Compound	Space group	System	Theory	Surface energy σ [J/m^2]	observed
Na2SrNb2O7	I4/mmm	(001)-oriented surface	r2SCAN+rVV10	0.6	-
Sc3IrO6	R-3	(0001)-oriented surface	DFT (r2SCAN)	1.4	-
Ba7SrW8N24	P1	(111)-oriented surface	DFT (r2SCAN)	0.7	-
Hf7Cu10	Cmce	(101)-oriented surface	DFT (r2SCAN)	2.1	-
Y9Ga5S21	R3	(01-12)-oriented surface	DFT (r2SCAN)	0.7	-
ZrAsSe	Immm	(011)-oriented surface	r2SCAN+rVV10	0.7	-
Co2GaSn	Fm-3m	(331)-oriented surface	DFT (r2SCAN)	1.2	-
Sc4PS2	Cmcm	(130)-oriented surface	r2SCAN+rVV10	1.1	-
CaMgSi	Pnma	(101) surface	DFT-PBEsol	0.9	-
InGa16Al15As32	I-42m	(211) surface	DFT (r2SCAN)	0.9	-
GeC6As2H18Cl4	P21/c	(11-2)-oriented surface	r2SCAN+rVV10	0.1	-
alpha-Ti	P63/mmc	(11-20)-oriented surface	r2SCAN+rVV10	2.2	Ti (P63/mmc): mean surface energy 1.7 J/m²